According to GGA-PBEsol, Cs2ZrBr3I3 (R3m) (+1% biaxial strain in the (0001) plane) (remark: doubtful) has an electron effective mass of 1.28 m_0.
At the GGA-PBEsol level, beta-dimagnesium diphosphate (No. 12) (+0.8% biaxial strain in the (001) plane) shows an electron effective mass of 0.46 m_0.
At the GGA-PBE level, monoclinic Li$_{2}$PbO$_{2}$ (No. 15) shows an electron effective mass of 0.61 m_0.
At the GGA-PBEsol level, monoclinic B$_{5}$NP$_{4}$ (No. 8) (-1% uniaxial strain along [010]) shows an electron effective mass of 0.38 m_0.
According to rev-vdW-DF2, trigonal ordered WSe$_{0.5}$Te$_{1.5}$ (No. 156) has an electron effective mass of 0.44 m_0.
At the GGA-PBE level, an isolated sheet of BiSbSeTe$_{2}$ (+3.2% uniaxial strain in its plane, at right angles to a shortest lattice vector) shows an electron effective mass of 0.09 m_0.
According to GGA-PBEsol, NaInO2 (R-3m) (-2% uniaxial strain along [11-20]) has an electron effective mass of 0.27 m_0.
According to rev-vdW-DF2, trigonal Sn$_{3}$TiS$_{4}$Se$_{4}$ (No. 164) (remark: doubtful: the gap is so narrow that the bands may be inverted) has an electron effective mass of 0.46 m_0.